With PBEsol, we obtain for the (110) surface of rock-salt ZrN [Fm-3m] (8.0 Å film) a WF of 3.0 eV. In experiments on ZrN (Fm-3m), the work function is 3.9 eV. Calculations on the (100) surface of Sr4PdPb [Pmn21] (5.3 Å film) with r²SCAN yield a WF of 2.2 eV. Calculations on a freestanding sheet of monoclinic NbW3S8 [Cm] (2-layer slab) with rev-vdW-DF2 yield a WF of 6.0 eV. Calculations on the (10-10) surface of TiNb3Ru6Al2 [P-3m1] (11.3 Å film) with PBEsol yield a WF of 4.0 eV. With r2SCAN+D3(BJ), we obtain for a sheet of HfTiSe2Te2 [Pm] (1 layer) (remark: doubtful) a WF of 5.0 eV. With PBE, we obtain for the (11-20) surface of rhombohedral CoPtSi4 [R-3m] (t_film = 5.8 Å) a WF of 4.9 eV. Calculations on the (10-10) surface of rhombohedral RuNi [R-3m] (t_film = 4.5 Å) with PW91 yield a WF of 4.6 eV. Calculations on the (110) surface of tetragonal Mo2Cr [I4/mmm] (t_film = 6.5 Å) with rVV10 (remark: doubtful) yield a WF of 4.9 eV.